First-principles data

- Ca4SiN4 (space group No. 14), (100) surface: r2SCAN meta-GGA γ_surf 1.24 J/m2
- ScPt2In2 intermetallic (space group No. 59), (113) surface: r2SCAN+rVV10 γ_surf 1.39 J/m2
- CaLaAgF6 (calcium lanthanum silver fluoride) (space group No. 143), (11-20) surface: r2SCAN meta-GGA γ_surf 0.73 J/m2
- HfTeO5 (space group C2/c), (11-2) surface: r2SCAN+rVV10 γ_surf 1.14 J/m2